Compound	System	Functional	Remark	Magnetic moment of the Mn solute [μB]
manganese at the Σ13 (510) symmetric tilt boundary about the [001] axis in fcc copper	sitting substitutionally on Cu positions, solute excess counted as 1.02 solute atoms per nm²	PBEsol	-	3.93
manganese impurity at the Σ5 (210)[001] symmetric tilt boundary in fcc rhodium	sitting substitutionally on Rh positions, solute excess counted as 6.19 solute atoms per nm²	LDA	-	3.62
Mn guest atoms at the symmetric (11-23)[1-100] tilt boundary of hcp Ru	sitting substitutionally on Ru positions, solute excess counted as 3.63 solute atoms per nm²	PBEsol	-	3.02
Mn substituting for Al at the (101)[010] symmetric tilt grain boundary in θ-CuAl2	1.08 solute atoms per nm²	PBEsol	a lower structure of the clean boundary exists	3.43
Mn at the Σ19 (116)[1-10] symmetric tilt grain boundary in bcc Mo	substituting for Mo, 3.27 solute atoms per nm²	LDA	the functionals differ on the solute's moment	0.00